Simulation summary

compound & space group & method & result \\
\hline
triclinic C$_{22}$H$_{15}$ClN$_2$ & P$\bar{1}$ & r2SCAN+rVV10 shifted to the HSE06 gap & index of refraction at 589 nm for light polarized 40° from the c-axis 1.77; index of refraction at 589 nm along a principal axis tilted 50° from a 2.03; refractive index at 589 nm in a direction 39° from the b axis 2.10 \\
orthorhombic Np$_2$PdNaS$_4$ & Cmcm & r2SCAN & ω$_p$ 0.76 eV; root mean square (RMS) electron velocity on the Fermi surface 1.30 ×10⁵ m/s; figure of merit ρ$_{0λ}$ 123 ×10⁻¹⁶ Ω m²; ħω_p,min 0.30 eV; max. plasma freq. 1.09 eV; ρλ along the most favorable axis 65.5 ×10⁻¹⁶ Ω m² \\